DFT results

HSE06 on r²SCAN geometries predicts that a Ga atom (bonded to 4 O; 3.09 Å from the defect) at an O vacancy holding one H (charge -1; as H on metal; the missing O was bonded to 3 Ga; nearest metals Ga at 1.7 Å, Ga at 1.8 Å, Ga at 2.2 Å, Zn at 2.9 Å and Ga at 3.1 Å) in amorphous gallium zinc oxide with an atomic Ga:Zn ratio of 2:1 (remark: such values missed their lab check; a learned potential made the glass; metals trap two of the electrons) has a quadrupole coupling C_Q of ⁷¹Ga of -8.9 MHz.

HSE06 on r²SCAN geometries predicts that a Ga atom (bonded to 6 O; 3.41 Å from the defect) at an O vacancy holding two H (charge 0; as two H on metals; the missing O was bonded to 3 Ga; nearest metals Ga at 1.7 Å, Ga at 1.9 Å, Ga at 2.3 Å, Ga at 3.3 Å and Ga at 3.4 Å) in amorphous gallium zinc oxide with an atomic Ga:Zn ratio of 5:1 (remark: such values missed their lab check; a learned potential made the glass) has a quadrupole coupling C_Q of ⁷¹Ga of 27.1 MHz.